formula, space group, case, method, remark, result
"AlN (11-20) surface, otherwise clean", -, "reaction NH3(g) + H* → NH2* + H2(g) (exchange with a surface group; the molecule's H atom bonds to the surface group's H atom, and the rest of the molecule stays on the surface) at a surface Al atom, 1.07 nm² slab cell", ωB97M-V//r2SCAN+rVV10, not checked against measurements, "adsorption energy before reaction (negative if bound) -2.12 eV; reaction energy from separated reactants to separated products -0.72 eV; reaction energy ΔE, separated reactants → adsorbed products (before desorption) -0.97 eV; desorption energy of the gaseous product 0.25 eV"
dissociation of FeOCl⁻ into FeCl⁻ and O in the gas phase, -, -, ωB97M-V//ωB97X-D3(BJ), "not checked against measurements; unsure, as CCSD(T) disagrees", energy of dissociation at 0 K 5.42 eV
hcp Ca, P63/mmc, at the r2SCAN equilibrium geometry, r2SCAN + Boltzmann transport with a constant mean free path, not checked against measurements, "three-axis average of the transverse orbital MR at a field-mean free path product of 100 T nm 3.3 %; three-axis average of the transverse orbital MR at a field-mean free path product of 1000 T nm 80 %; longitudinal Lorentz-force magnetoresistance Δρ/ρ0 (three-axis mean, B × mean free path = 100 T nm) 1.6 %; longitudinal Lorentz-force magnetoresistance Δρ/ρ0 (three-axis mean, B × mean free path = 1000 T nm) 35 %"
CH3CH(CH2)NC(CH3)NCH(CH3)CH3* → CH3CH(CH3)NC(CH3)NC(CH2)CH3* + H* on the Al-terminated θ-CuAl2(001) surface, -, -, r2SCAN+rVV10//rev-vdW-DF2, not checked against measurements, reaction energy with each species adsorbed separately 0.32 eV
reaction Mo(N(CH3)2)4(g) + 3 Zn(C2H5)2(g) → Mo(s) + 3 Zn(g) + HN(CH3)2(g) + 15/2 C2H4(g) + 3 HCN(g) + 7 H2(g), -, -, rev-vdW-DF2, "this method missed its lab check, putting depositions too far uphill", "reaction energy from total electronic energies 12.05 eV; thermodynamic driving force as ΔG of reaction at 200 °C, each gas at 1 bar -1.07 eV; thermodynamic driving force as ΔG of reaction at 300 °C, each gas at 1 bar -3.39 eV; thermodynamic driving force as ΔG of reaction at 400 °C, each gas at 1 bar -5.70 eV"
wurtzite GaN, P63mc, "B on Ga's site, charge 0, C3v symmetry, local vibrational mode: the 3rd highest of 4, 2-fold degenerate, in a phonon gap", RPBE at r2SCAN's lattice, "its lab check passed, but had no case like this", harmonic frequency 450 cm⁻¹
amorphous Al2O3 with 7.2 OH per nm², -, "reaction Zr(NMe2)4 → Zr(NMe2)3* + NMe2* (Zr(NMe2)4 = tetrakis(dimethylamido)zirconium), 1.11 nm² cell", HSE06-D3(BJ)//r2SCAN+rVV10, r2SCAN+rVV10 missed its lab check on barriers; crowded by its periodic images; includes a surface proton's move; one patch of a glass that a learned potential made; other bonds change too; the saddle may be that of another motion; the slab has a lower form, energy barrier with respect to the adsorbed state 1.08 eV
rock-salt MgO with 1 Be for Mg in 16 formula units, -, "(111) film at -2% biaxial strain, space group Cm, pseudocubic axes a ≤ b ≤ c, single domain at 0 K and fixed strain", r2SCAN+rVV10 with PBEsol's Born charges and ε∞, "this method missed its lab check; r2SCAN+rVV10 misses the rise in permittivity seen in real (Be,Mg)O films", Tr(ε_static)/3 9.29; through-thickness static relative permittivity 9.88; static dielectric tensor component εaa 9.21; static dielectric constant along b 9.21; static relative permittivity along the c axis 9.45
gas-phase C2H4⁺ formation via e⁻ + Mo(C2H4)(CO)3 → Mo(CO)3 + C2H4⁺ + 2e⁻, -, -, r2SCAN-D4//ωB97X-D3(BJ), not checked against measurements, thermodynamic threshold energy at 0 K 11.51 eV
the gas-phase dissociation Sc(SiH3)3 → Sc(SiH3)2 + SiH3, -, -, ωB97M-V//ωB97X-D3(BJ), not checked against measurements, BDE at 0 K 2.14 eV
TiN(100) (clean surface), -, "reaction Hf(NMe2)4 → C8H23HfN4* + H* (by C-H scission, on the surface's metal atoms; Hf(NMe2)4 = tetrakis(dimethylamido)hafnium) at a full inhibitor layer of pyridine (bound by pyridine → C5H4N* + ½ H2; 4.5 per nm²), less one molecule per cell,, lateral cell area 1.78 nm², under 10 Pa of gas", transition-state theory on optB88-vdW//r2SCAN+rVV10, not checked against measurements; a higher saddle may lie on the way; assumes that the H is carried off; its electronic state is in doubt; with estimated vibrations, "log10 of the net rate per site in s⁻¹ at 150 °C, ignoring competing reactions -24.7; log10 of the net rate per site in s⁻¹ at 250 °C, ignoring competing reactions -21.4; log10 of the net rate per site in s⁻¹ at 350 °C, ignoring competing reactions -19.2"
a-SiO2 (4.1 Si-CH3/nm²), -, "etch step (*O)2Si(CH3)2 + HF(g) + HF(g) → (*O)SiF(CH3)2 + *OH + HF(g) (HF breaking the Si-O back bond, with a second HF as the proton's relay), fourfold-coordinated Si, initially 1.64/1.65 Å from its O neighbors and 1.84/1.85 Å from its C neighbors, 1.65 Å bond dissociates, 1.45 nm² simulation cell", HSE06-D3(BJ)//r2SCAN+rVV10, not checked against measurements; one patch of a glass that a learned potential made; one site of one small amorphous model, total adsorption energy of the two co-adsorbed reactants (negative for exothermic adsorption) -0.84 eV; reaction energy ΔE at the most favourable site found (isolated reactants to isolated products) -1.21 eV
5-layer stack of WS2 in AbA CaC BcB CbC BcB stacking, -, "site order: bottom to top, uppercase = anion", rev-vdW-DF2, not checked against measurements, calculated band gap 1.04 eV
gaseous CF3, -, name: trifluoromethyl radical, CCSD(T)//ωB97X-D3(BJ), -, adiabatic ionization potential 9.04 eV; adiabatic electron affinity 1.77 eV
"tungsten cluster containing 5 atoms, supported on titanium(0001)", -, "minimum-energy configuration found, non-reacted with the surface", RPBE, the same calculation in r2SCAN+rVV10 missed its lab check; rests on an intact structure that is metastable against reacting with the surface; the slab's magnetism may be an artefact, fragmentation energy into adsorbed clusters of 3 and 2 atoms 1.45 eV
gaseous HfCl4 in the saturated vapor over solid HfCl4, -, "one-dimensional polymer, space group P2/c, primitive-cell Z = 2", PBE0-D4//rev-vdW-DF2, the same calculation in rev-vdW-DF2 missed its lab check on differences between like compounds; melting and decomposition are ignored, mole fraction at T(P_vap = 1 Torr) 1
the gas-phase dissociative ionization e⁻ + AlH(NiPr2) → AlH⁺ + NiPr2 + 2 e⁻, -, -, PBE0-D3(BJ)//ωB97X-D3(BJ), not checked against measurements, thermodynamic threshold energy at 0 K 10.59 eV
rearrangement of adsorbed Ta(NH3)Cl to adsorbed Ta(HCl)(NH2) on the N-terminated (10-11) surface of ε-TaN, -, -, harmonic transition-state theory on r2SCAN+rVV10//rev-vdW-DF2, "the same calculation in rev-vdW-DF2 missed its lab check on barriers; only an estimate, as no saddle converged", log10 k_fwd (s⁻¹) at 200 °C -4.3; log10 k_fwd (s⁻¹) at 300 °C -1.3; log10 k_fwd (s⁻¹) at 400 °C 0.8; log10 of the reverse rate constant in s⁻¹ at 300 °C 12.5
amorphous indium gallium zinc oxide with an atomic ratio of In:Ga:Zn = 1:3:2, -, "O atom (bonded to 2 Ga and 2 Zn at 1.91 to 2.01 Å), defect-free, melt-quenched sample 3", HSE06 on r2SCAN geometries, such values missed their lab check; a learned potential made the glass, oxygen-17 quadrupolar coupling C_Q -2.48 MHz
dissociation of aqueous [ScF(H2O)5]²⁺ into [ScF(OH)(H2O)4]⁺ and H⁺, -, -, ωB97M-V/C-PCM//B3LYP-D4 with no outer waters and a literature proton hydration energy, the same calculation in ωB97M-V/SMD missed its lab check, −log Ka at 25 °C -2.8
SiO2 on Si0.75Ge0.25(110) with the in-plane lattice parameter of the Si0.75Ge0.25 fixed to that of Si, -, "Si dangling bond (backed by three Si, a centre of the Pb family) near the interface, 0.7 Å into the Si0.75Ge0.25 from interface 2, total charge +1, reaction: Si-H + H in a bond of the channel → bare Si + H2", r2SCAN meta-GGA, one path at one site in one model; the H2 is bound to the site; the same calculation in HSE06 missed its lab check, "initial-state energy relative to an isolated neutral dangling bond, gas-phase H2 and a hole at the valence-band maximum of Si0.75Ge0.25 0.07 eV; transition state (TS) energy with the zero set at the non-interacting neutral dangling bond, gas-phase H2 and Si0.75Ge0.25 valence-band-edge hole 0.94 eV; FS energy vs. bare neutral DB, H2(g) and a hole at the Si0.75Ge0.25 VB edge 0.32 eV"
clean (111) facet of Cu, -, "tricarbonyl(trimethylenemethane)ruthenium adsorbed on a full inhibitor layer of trichloro(propyl)silane (bound by Si(nPr)Cl3 → SiC3H7Cl2* + Cl*; 2.0 per nm²), less one molecule per cell,, lateral cell area: 1.48 nm²", optB88-vdW//r2SCAN+rVV10, not checked against measurements, "adsorption energy for molecular (undissociated) adsorption, negative if favourable -0.64 eV"
Cl-covered Si(110), -, "reaction SiCl2(g) + Cl* → SiCl3* (insertion in a surface bond) at a surface Si atom, 1.25 nm² cell", transition-state theory on ωB97M-V//r2SCAN+rVV10, not checked against measurements; includes the strain of a crowded layer, "base-10 logarithm of the per-site rate (s⁻¹, per free site) of barrier crossing from the gas at 1 Torr and 400 °C -7.9; base-10 logarithm of the per-site rate (s⁻¹, per free site) of barrier crossing from the gas at 1 Torr and 600 °C -5.8; base-10 logarithm of the per-site rate (s⁻¹, per free site) of barrier crossing from the gas at 1 Torr and 800 °C -4.5; base-10 logarithm of the per-site rate (s⁻¹, per free site) of barrier crossing from the gas at 1 Torr and 1000 °C -3.5; lg(k/s⁻¹), adsorbed state → TS, at 400 °C 0.2; lg(k/s⁻¹), adsorbed state → TS, at 600 °C 2.7"
"silver cluster containing 4 atoms, supported on iridium(111)", -, "minimum-energy configuration found, non-reacted with the surface", DFT (PBEsol), the same calculation in r2SCAN+rVV10 missed its lab check, "energy gain per atom on clustering of isolated adatoms (positive if clustering is favorable) 0.14 eV; binding energy of one atom to the rest of the adsorbed cluster, relative to an isolated adatom (positive if bound) 0.20 eV; E_form per atom (vs. bulk metal) 0.09 eV; per-atom atomization energy of the supported cluster, to free atoms and the bare surface 3.00 eV; fragmentation energy into adsorbed clusters of 2 and 2 atoms 0.36 eV"
InP (F-43m) with Te replacing 3.12% of the P atoms (6.1×10²⁰ cm⁻³), -, "neutral dopant repeated periodically, cell clamped at the dopant-free r2SCAN+rVV10 lattice, SO coupling ignored", TASK on r2SCAN geometries, the same calculation in HSE06 missed its lab check, calculated doping-induced band gap change between the host-like band edges -0.006 eV
the reaction CH3N(CH3)CH2C(CH3)O* → CH3N(CH3)CHC(CH3)O* + H* on Ni-terminated δ-Ni2Si(100) (axes b < a < c), -, -, rev-vdW-DF2, -, "stretched C-H bond length in the TS geometry (bond breaking) 1.60 angstrom; absolute value of the transition-state imaginary frequency, frozen slab 765 cm⁻¹; transition-state net Bader charge of the adsorbate -0.30 e; ΔE_ZPE‡ for the forward reaction -0.23 eV"
the first intermediate in the aqueous cleavage of the Si-N bond of Si(OH)3-N(SiH3)2 (a cluster model of silicon nitride) by H2PO4⁻, -, "3 further explicit waters, etchant at 1 mol/L, associative path; at this point: adduct", ωB97M-V/SMD//B3LYP-D4, -, Wiberg bond order between the central Si and the leaving N 0.69; IAO atomic charge at the Si centre 1.82 e; leaving-nitrogen IAO charge -1.34 e
gas-phase reaction BCl2(StBu) → BCl2(SH) + Me2C=CH2, -, -, transition-state theory on ωB97M(2)//PBE0-D3(BJ), not checked against measurements, log10 k_uni (s⁻¹) in the high-pressure limit at 200 °C -10.5; log10 k_uni (s⁻¹) in the high-pressure limit at 300 °C -6.1; log10 k_uni (s⁻¹) in the high-pressure limit at 400 °C -3.1
"OH-containing amorphous SiO2 (OH/Si molar ratio 1/6, cell composition Si36O75H6)", -, "one Xe atom, deepest energy well in a single cell, centered 3.24 Å from the closest atom of the undisturbed matrix, with a closest contact of 3.29 Å between Xe and O", r2SCAN+rVV10, not checked against measurements; the glass is a bond-switching model, "E_sol (vs. free gas, < 0 if bound) -0.29 eV; vibrational zero-point contribution to the solution energy E_sol 0.01 eV"
AsH(NCO)⁺ formation from gas-phase AsH2(NCO) (e⁻ + AsH2(NCO) → AsH(NCO)⁺ + H + 2e⁻), -, -, CCSD(T)//ωB97X-D3(BJ), not checked against measurements, thermodynamic threshold energy at 0 K 11.46 eV
hafnon (HfSiO4), -, Ge-on-Hf substitution (Ge(Hf)), HSE06 hybrid DFT, the carriers may be the host's own; a charge may not be stable; the host's gap may be too narrow, (2+/0) CTL above the VBM 0.65 eV; (2+/0) CTL below the CBM 6.57 eV
fragmentation of gaseous ScCl2⁺ to ScCl⁺ and a neutral Cl atom, -, -, ωB97M-V//ωB97X-D3(BJ), not checked against measurements, energy of dissociation at 0 K 4.27 eV